DFT results

- In-Ga-O in the amorphous phase (In:Ga at. ratio 1:5), O atom (neighbours Ga at 1.81 Å (which has 4 O), Ga at 1.82 Å (4 O), In at 2.13 Å (6 O)), defect-free quenched configuration #4, spectral broadening 1 eV, measured ZnO peak used as the energy calibration standard: r²SCAN with half a core hole (remark: not checked against measurements; a learned potential made the glass) O K-edge absorption intensity at the top of peak 1 of 2 (as a cross section) 0.83 Mb, X-ray absorption cross-section σ at the 2nd of 2 O K-edge peaks 1.33 Mb